DFT results

compound, space group, functional, remark, magnetic moment [μB/atom], experiment
Sr3P2, Ia-3, r2SCAN, -, 0.00, -
ZnSnAsP, I212121, r²SCAN+rVV10, -, 0.00, -
GaCsOF2, Pbcm, r2SCAN, -, 0.00, -
Pt5ScTe2, I4/mmm, r2SCAN, -, 0.00, -
CuPd2Hf, I4/mmm, r2SCAN, -, 0.00, -
LiTiCoGe, F-43m, r2SCAN, -, 0.00, -
Fe2O3, Cmc2_1, r²SCAN+U, -, 0.00, Fe2O3 (γ): saturation moment per atom 0.46 μB (0 K)
Bi2ZnCdCs2, Ibam, r²SCAN+rVV10, -, 0.00, -
Na3K, P6_3/mmc, r2SCAN, -, 0.00, -
CrMgO4, I-4, r²SCAN0, -, 0.00, -
CrNa3O4, P-42m, r2SCAN, the magnetic order is undecided, 0.12, -
Ga4Re24Zr, I-43m, r2SCAN, -, 0.00, -
WCu16Y7O32, P1, r²SCAN+U, the magnetic order is undecided, 0.12, -
WSi2O7, P4bm, r2SCAN, -, 0.00, -
Pb2NiF6, P42/ncm, r²SCAN+U+rVV10, -, 0.00, -
Eu3ClF6, P6_3/m, r2SCAN, the magnetic order is undecided, 2.00, -
PaLaO4, P4/mmm, r2SCAN, -, 0.00, -
Cd6W5V5Ti2, Amm2, r2SCAN, -, 0.00, -
Ta3WNi2N, Fd-3m, PBEsol, -, 0.00, -
CrScMgS4, Imma, r2SCAN, -, 0.00, -
Zn4TeO7, F-43m, r2SCAN, -, 0.00, -
Al2CdB3, P-3m1, r2SCAN, -, 0.00, -
AgLa6Sb5, Cmcm, r2SCAN, -, 0.00, -
Ti2Ir2SnTe, P-4m2, r2SCAN, -, 0.00, -
BaBON, R3c, HSE06, -, 0.00, -
ZrAgIn, Pnma, r2SCAN, -, 0.00, -
RhNi2Y3Sb3, Imm2, PBEsol, -, 0.00, -
Li2Mg3SnP4, I-42m, r2SCAN, -, 0.00, -
Cs2O, P63/mmc, HSE06+D3, -, 0.00, -
CoTcThSi2, Cccm, r2SCAN, the magnetic order is undecided, 0.00, -
TlBaHfTaO6, F-43m, HSEsol, -, 0.00, -
SnZnF6, R-3, r2SCAN, -, 0.00, -